First-principles data

compound, space group, functional, result, experimental value
Ac4BiO4Br, Cmmm, r²SCANh, formation energy -3.17 eV/atom, -
Rb2CuSb, Cmcm, r²SCAN with spin-orbit coupling, "electronic band gap (r2SCAN meta-GGA, SOC included) 1.50 eV", -
LiVPd2, I4/mmm, r2SCAN, calculated bandgap energy 0.00 eV, -
BaBi4Te4Se3, P-3m1, optB86b-vdW, calculated bandgap energy 0.31 eV, -
GdU2O6F, Aem2, r2SCAN, crystallographic density D_x 10.08 g/cm³; energy relative to competing phases 59 meV atom⁻¹; atomization energy per atom 6.96 eV/atom, -
alpha-Fe2O3, -, r²SCAN+U+rVV10, magnetic moment 0.00 Bohr magnetons per atom, "saturation moment per atom = 0.002 μB (α (hematite), in a saturating field, along perpendicular to [111], weak ferromagnetic moment of canted antiferromagnet)"
fcc TbH3, -, PBE, formation energy -0.54 eV/atom, -
RbTl3Br4, P3m1, r2SCAN, magnetic moment 0.00 Bohr magnetons per atom, -
beta-V2O5, -, r²SCAN+rVV10, formation energy -2.49 eV/atom, V2O5 (Pmmn): formation enthalpy = -370.6 kcal/mol (298.15 K)
CuCr3O8, C2/m, r2SCAN, formation energy -1.79 eV/atom, -
PbGeMo2S6, Pc, r²SCAN+rVV10, magnetic moment 0.00 Bohr magnetons per atom, -
CsBaSb, Pnma, r²SCAN+rVV10, formation energy -1.02 eV/atom, -
PbU2O4F4, C2/m, r²SCAN+rVV10, compression modulus 86 GPa, -
K2PdP2, Cmcm, r2SCAN, formation energy -0.43 eV/atom, -
TaB2, R-3m, r2SCAN, magnetic moment 0.00 Bohr magnetons per atom, -
sederholmite (NiSe), -, r2SCAN, compression modulus 96 GPa, -